Calculated properties

a 5-layer stack of MoS2 in AbA CaC AcA BaB AbA stacking, sites lettered from the bottom, anions in capitals / DFT-LDA (remark: not checked against measurements) / ⟨φ⟩_2 − ⟨φ⟩_1 (layer averages of the electrostatic potential at the atoms, numbered from the lowest layer) 93.8 mV / ⟨φ⟩_3 − ⟨φ⟩_2 (layer averages of the electrostatic potential at the atoms, numbered from the lowest layer) 1.8 mV / ⟨φ⟩_4 − ⟨φ⟩_3 (layer averages of the electrostatic potential at the atoms, numbered from the lowest layer) 81.0 mV / ⟨φ⟩_5 − ⟨φ⟩_4 (layer averages of the electrostatic potential at the atoms, numbered from the lowest layer) -13.5 mV